DFT results

MgPt₅Si (space group P4/mmm), spin-orbit: if heavy | the bands' velocities (r2SCAN, with PBEsol's spin-orbit correction) | unscreened free-carrier plasma energy (r2SCAN meta-GGA, any SOC correction included) 4.34 eV
Li₃Pt₄Ge (space group I4/mmm), spin-orbit: if heavy | the bands' velocities (r2SCAN, with PBEsol's spin-orbit correction) | unscreened free-carrier plasma energy (r2SCAN meta-GGA, any SOC correction included) 5.37 eV
HfTaZnGa₄Ge (space group Pmm2), spin-orbit: if heavy | the bands' velocities (r2SCAN, with PBEsol's spin-orbit correction) | unscreened free-carrier plasma energy (r2SCAN meta-GGA, any SOC correction included) 3.34 eV
Sc₂SbAs (space group R3̄m), spin-orbit: if heavy | the bands' velocities (r2SCAN, with PBEsol's spin-orbit correction) | unscreened free-carrier plasma energy (r2SCAN meta-GGA, any SOC correction included) 2.73 eV
ZrTaB₄ (space group Immm) | the bands' velocities (r2SCAN, with PBEsol's spin-orbit correction) | unscreened free-carrier plasma energy (r2SCAN meta-GGA, any SOC correction included) 7.12 eV
TiAl3-type TaPt₃, spin-orbit: if heavy | the bands' velocities (r2SCAN, with PBEsol's spin-orbit correction) | unscreened free-carrier plasma energy (r2SCAN meta-GGA, any SOC correction included) 4.37 eV
AcMgCdAl₂ (space group P4₂/mmc), spin-orbit: if heavy | the bands' velocities (r2SCAN, with PBEsol's spin-orbit correction) | unscreened free-carrier plasma energy (r2SCAN meta-GGA, any SOC correction included) 3.96 eV
HfZn₂Al (space group P4/mmm), spin-orbit: if heavy | the bands' velocities (r2SCAN, with PBEsol's spin-orbit correction) | unscreened free-carrier plasma energy (r2SCAN meta-GGA, any SOC correction included) 5.19 eV
PtTe (space group P63mc), spin-orbit: if heavy | the bands' velocities (r2SCAN, with PBEsol's spin-orbit correction) | unscreened free-carrier plasma energy (r2SCAN meta-GGA, any SOC correction included) 4.15 eV
Hf₃GeN (space group Cmcm), spin-orbit: if heavy | the bands' velocities (r2SCAN, with PBEsol's spin-orbit correction) | unscreened free-carrier plasma energy (r2SCAN meta-GGA, any SOC correction included) 3.27 eV
Sc₅AsTe₅ (space group C2/m) | the bands' velocities (r2SCAN, with PBEsol's spin-orbit correction) | unscreened free-carrier plasma energy (r2SCAN meta-GGA, any SOC correction included) 2.97 eV
Zr₄P₃Te (space group P6̄m2), spin-orbit: if heavy | the bands' velocities (r2SCAN, with PBEsol's spin-orbit correction) | unscreened free-carrier plasma energy (r2SCAN meta-GGA, any SOC correction included) 3.62 eV
YTa₂C₃ (space group P3̄m1), spin-orbit: if heavy | the bands' velocities (r2SCAN, with PBEsol's spin-orbit correction) | unscreened free-carrier plasma energy (r2SCAN meta-GGA, any SOC correction included) 4.96 eV
TaMoN (space group P4/nmm), spin-orbit: if heavy | the bands' velocities (r2SCAN, with PBEsol's spin-orbit correction) | unscreened free-carrier plasma energy (r2SCAN meta-GGA, any SOC correction included) 5.39 eV
TaMo₃ (space group P4/mmm), spin-orbit: if heavy | the bands' velocities (r2SCAN, with PBEsol's spin-orbit correction) | unscreened free-carrier plasma energy (r2SCAN meta-GGA, any SOC correction included) 7.24 eV
Ta2N (space group P-31m) | the bands' velocities (r2SCAN, with PBEsol's spin-orbit correction) | unscreened free-carrier plasma energy (r2SCAN meta-GGA, any SOC correction included) 3.88 eV